At the PBEsol level, Na2Mg2SiSe (space group Pmm2) shows a heat of formation of -0.29 eV/atom.

At the PET-MAD-S 1.6 (machine-learned potential) level, Mg$_2$Zn$_2$Se$_3$Te (space group P3m1, No. 156) shows a heat of formation of -1.03 eV/atom.

At the PET-MAD-S 1.6 (machine-learned potential) level, monoclinic InGaAl2P4 (space group Cm, no. 8) shows a heat of formation of -0.58 eV/atom.

According to MACE-MPA-0 (machine-learned potential), Hf$_2$SnGeO$_8$ (space group Cmm2, No. 35) has a heat of formation of -2.70 eV/atom.

According to PBE, Hf$_2$W$_5$N$_7$ (space group C2/m, No. 12) has a heat of formation of -0.41 eV/atom.

According to r²SCAN, PtPd$_2$NiSi$_4$ (space group Pm, No. 6) (remark: doubtful: it includes the strain energy of another functional's geometry) has a heat of formation of -0.53 eV/atom.

According to MS2, SnSi$_3$O$_8$ (space group C2, No. 5) (remark: doubtful: it includes the strain energy of another functional's geometry) has a heat of formation of -2.55 eV/atom.

According to PBE, alpha-cesium lead chloride has a heat of formation of -1.58 eV/atom.

According to PBEsol, Hf2VN3 (space group P2/m) has a heat of formation of -1.68 eV/atom.

At the WC level, TaNbP$_2$ (space group Imm2, No. 44) shows a heat of formation of -1.06 eV/atom.

At the SCAN level, barium titanium sulfide (BaTiS$_3$) (space group R3m, No. 160) shows a heat of formation of -1.90 eV/atom.

At the BLYP level, FePtCo$_6$ (space group P4/mmm, No. 123) (remark: doubtful: it includes the strain energy of another functional's geometry) shows a heat of formation of 0.06 eV/atom.

According to PET-OMAD-S (machine-learned potential), Ge$_2$SnN$_4$ (space group R3m, No. 160) has a heat of formation of -0.02 eV/atom.

At the PBE+D3(BJ)+SOC level, RbNaSe (space group F$\bar{4}$3m, No. 216) shows a heat of formation of -1.07 eV/atom.

When Ga2O3 (C2/m) is measured, the formation enthalpy is -1080 kJ/mol (298 K). According to PBEsol, corundum-type gallium oxide has a heat of formation of -1.93 eV/atom.

In experiments on CrO2 (P42/mnm), the formation enthalpy is -582 kJ/mol, or -2.01 eV/atom (298 K). According to LAK, fluorite-type CrO2 (space group Fm-3m) (remark: doubtful: it includes the strain energy of another functional's geometry) has a heat of formation of -1.91 eV/atom.

According to PBE, Si$_3$GeO$_8$ (space group C2, No. 5) has a heat of formation of -2.50 eV/atom.

At the PBE level, FeCoNi$_6$ (space group P4/mmm, No. 123) (remark: doubtful: it includes the strain energy of another functional's geometry) shows a heat of formation of -0.01 eV/atom.

According to PBE, PtIn$_2$ (space group Fm$\bar{3}$m, No. 225) has a heat of formation of -0.48 eV/atom.

According to PBE, YNiB$_2$C$_2$ (space group I4/mmm, No. 139) has a heat of formation of -0.11 eV/atom.

At the r2SCAN+rVV10 level, SnSi$_9$ (space group R3m, No. 160) (remark: doubtful: it includes the strain energy of another functional's geometry) shows a heat of formation of 0.07 eV/atom.

At the PBEsol level, Fe$_3$Mn$_5$Pt$_8$ (space group Amm2, No. 38) (remark: not the ground state) shows a heat of formation of -0.20 eV/atom.

According to PBE+D4, LiAgAsCl (space group Pmmn, No. 59) (remark: doubtful: it includes the strain energy of another functional's geometry) has a heat of formation of -0.64 eV/atom.

According to PET-OMat-S (machine-learned potential), PdNi$_2$ (space group P6$_3$/mmc, No. 194) has a heat of formation of 0.16 eV/atom.

Experiment gives InSe (rhombohedral, R3m) a formation enthalpy of -118 kJ/mol, or -0.6115 eV/atom (298 K). At the vdW-DF-cx level, indium monoselenide (InSe) (space group F$\bar{4}$3m, No. 216) shows a heat of formation of -0.25 eV/atom.

According to PBE+U, CuCrO$_3$ (space group Cc, No. 9) has a heat of formation of -1.45 eV/atom.

When AlNi3 (Pm-3m) is measured, the formation enthalpy is -150.8 kJ/mol (298 K). According to r2SCAN+rVV10, γ′-AlNi3 (space group Pm-3m) (remark: doubtful: it includes the strain energy of another functional's geometry) has a heat of formation of -0.43 eV/atom.

According to MACE-MPA-0 (machine-learned potential), hexagonal Mn2CoFeGe2 (space group P-6m2) has a heat of formation of -0.17 eV/atom.

At the PBE level, BaMoSb$_2$ (space group I4/mmm, No. 139) (remark: doubtful: it includes the strain energy of another functional's geometry) shows a heat of formation of -0.34 eV/atom.

According to PBE, Mo2CrN3 (space group R-3) (remark: doubtful: it includes the strain energy of another functional's geometry) has a heat of formation of -0.42 eV/atom.

At the MACE-MPA-0 (machine-learned potential) level, TaSiC$_2$ (space group P3m1, No. 156) shows a heat of formation of -0.08 eV/atom.

According to PET-OMat-S (machine-learned potential), NaLiGa$_2$Se$_4$ (space group C222$_1$, No. 20) has a heat of formation of -0.85 eV/atom.